Calculated properties

Calculations on a Cu dopant on a Si site in 3C-SiC (space group F-43m) (3C polytype, charge -2, spin 1/2, about C1 symmetry, nucleus: C with 3 Si at 1.80 to 1.82 Å and 1 Cu at 2.04 Å, 2.04 Å from the atom with the most spin) with HSE06 yield a carbon-13 contact hyperfine coupling of 8.11 MHz, a dipolar ¹³C hyperfine coupling constant T (A∥ = a_iso + 2T) of 4.90 MHz, a spin density integrated over the atom's Voronoi cell of 0.045 electrons, a PAW-sphere s spin population of the atom of 0.002 electrons and a PAW-sphere p spin population of the atom of 0.024 electrons.